First-principles data

Within r2SCAN+rVV10, BaSrAsBr (R3m) is found to have an electron density of states mass of 1.1 m_e, an effective density of conduction states at 300 K of 2.9e+19 per cm³, a distance to the next conduction band of 1.86 eV, a hole mass of 3.2 m_e, a hole density of states mass of 8.2 m_e and an effective density of valence states at 300 K of 5.9e+20 per cm³.
Within r²SCAN, MoCu3S4 (P-43m) is found to have a magnetisation of 0.072 T and a spin polarisation at Fermi level of 100 %.
Fe3MnCa4O10 (P2_1/c) was studied in r2SCAN+U, where its mean Bader charge (Ca) equals 1.59 e, its mean Bader charge (Mn) equals 1.81 e, its mean Bader charge (Fe) equals 1.79 e and its mean Bader charge (O) equals -1.36 e.
PrLaCs2Se4 (P2/m) was studied in r2SCAN+rVV10 shifted to the HSE06 gap, where its refractive index at long wavelengths equals 2.26, its electronic permittivity equals 5.11, its refractive index at 589 nm equals 2.42, its birefringence at long wavelengths equals 0.092, its birefringence at 589 nm equals 0.129 and its onset of direct absorption at 1 per μm equals 3.08 eV.
NpOF (Pmmn) was studied in r²SCAN, where its distance to the next valence band of its spin equals 0.00 eV.
CuGdO2 (P6_3/mmc) was studied in r²SCAN, where its elastic constant (C11) equals 181 GPa, its elastic constant (C12) equals 69.2 GPa, its elastic constant (C13) equals 91.7 GPa, its elastic constant (C33) equals 265 GPa and its elastic constant (C44) equals 12.2 GPa.
IrNi6Fe3 (P2_1/m) was studied in r²SCAN, where its states at the Fermi level per eV per atom of its element (Fe 3d) equals 0.66, its states at the Fermi level per eV per atom of its element (Ni 3d) equals 0.54 and its states at the Fermi level per eV per atom of its element (Ir 5d) equals 0.65.
Within r2SCAN+rVV10, C12H8CuMo3N4O11 (P-1) is found to have an energy above hull of 223 meV/atom, a cohesive energy of 5.40 eV/atom and a density of 2.88 g/cm³.